First-principles data

Within r2SCAN on r2SCAN+rVV10 geometries, an O atom (in a molecule with no bond to the surface; bonded to H and O; accepting an H bond from O, donating an H bond to O) of intact adsorbed H2O2 on hydroxylated α-Al₂O₃(0001) surface with 15.3 bridging OH groups per nm² (coverage 0.73 per nm²) (remark: less sure, as electrons probably drifted into a level that the hole pulls down) is found to have a net Bader charge of the core-ionized oxygen atom, core-hole charge included of -0.36 e and a change in adsorbate Bader electron population from the ground state to the core-hole state (overestimates electron transfer) of 0.23. An O atom (bonded to H and O, and to Hf of the surface; donating an H bond to F, donating an H bond to O; one of 2 alike) of intact adsorbed H2O2 on fluorinated (001)-oriented m-HfO₂ slab with 7.6 bridge-bonded F atoms per nm² (coverage 0.95 per nm²) was studied in r2SCAN on r2SCAN+rVV10 geometries (remark: one of several forms of this termination; the surface is metastable, as it has a lower form), where its ground-state partial charge on O from Bader analysis equals -0.65 e and its initial-state ΔBE(O 1s) range across like atoms (max − min) equals 0.13 eV. Within r2SCAN on r2SCAN+rVV10 geometries, a surface O atom (bonded to Zr, and to Hf of the adsorbate; accepting an H bond from O; 0.4 Å above the adsorbate-free surface's top heavy atom) beside the adsorbed product of the step O-Hf(NMe2)3* + H2O → O-Hf(NMe2)2(OH)* + HNMe2 (earlier: Hf(NMe2)4 binds at O-H and loses NMe2 as HNMe2) on hydroxylated monoclinic ZrO2(-111), with 4.5 bridging OH per nm² (coverage 0.75 per nm²) (remark: the product may have lower forms) is found to have a ground-state partial charge on O from Bader analysis of -1.24 e and a net Bader charge of the core-ionized oxygen atom, core-hole charge included of -0.75 e. Within r2SCAN on r2SCAN+rVV10 geometries, an O atom (in C6H15O3Si; bonded to C and Si; one of 3 alike) of reacted Si(OEt)4 (split into C6H15FO3Si (with F from the slab, with no bond to the surface) and C2H5O (on Si)) on Si(100)-(2×1), with one F on each dimer atom (coverage 0.85 per nm²) (remark: other products may be lower) is found to have a ground-state partial charge on O from Bader analysis of -1.39 e, a net Bader charge of the core-ionized oxygen atom, core-hole charge included of -0.77 e, a change in adsorbate Bader electron population from the ground state to the core-hole state (overestimates electron transfer) of 0.10 and an initial-state ΔBE(O 1s) range across like atoms (max − min) of 0.12 eV.